DFT results

Formula	Case	Functional	Remark	C_Q (e²qQ/h) of ¹⁷O [MHz]	Electric field gradient asymmetry parameter
amorphous InGaZnO4 of low density (5.24 g/cm³)	O atom (bonded to 2 In and 1 Ga; 2.80 Å from the defect) at interstitial H (charge -1; as H on metal; nearest metals In at 1.9 Å, In at 2.1 Å, Ga at 3.1 Å, Zn at 3.3 Å and Zn at 3.5 Å)	r2SCAN	such values missed their lab check; a learned potential made the glass; usually not the lowest form at this charge	5.28	0.64